Relaxed structures from a DFT study of a free-standing (100) film of 4 cation layers cut from non-polar orthorhombic (Pbcn) Hf0.5Zr0.5O2; indexed on a 4.9 × 5.7 × 5.2 Å cell, Hf and Zr in alternate planes, bare

They can include metastable forms, forms that only their symmetry keeps from distorting, and reference structures, such as a clean host or a free molecule. Many lattices were held, and may come from another functional. Learned potentials proposed many of the starting structures, and made any amorphous part.

A film (4 Hf, 16 O and 4 Zr atoms), relaxed in r2SCAN+rVV10:
24
Lattice="5.2088 0 0 0 5.6945 0 0 0 23.2" pbc="T T F"
O 2.797 0.262 7.011
O 2.335 3.124 7.019
Zr 3.444 1.885 8.006
Hf 1.707 4.741 8.074
O 0.034 0.143 8.769
O 5.154 3.009 8.797
O 2.519 0.675 9.478
O 2.626 3.532 9.492
Hf 0.992 1.901 10.239
Zr 4.21 4.722 10.243
O 4.856 0.824 11.255
O 0.357 3.66 11.283
O 2.248 2.061 11.916
O 2.958 4.897 11.945
Zr 3.604 1 12.956
Hf 1.613 3.821 12.961
O 5.188 2.189 13.708
O 0.086 5.046 13.722
O 2.661 2.714 14.402
O 2.571 5.58 14.431
Hf 0.897 0.98 15.126
Zr 4.37 3.836 15.194
O 0.27 2.597 16.181
O 5.016 5.459 16.189
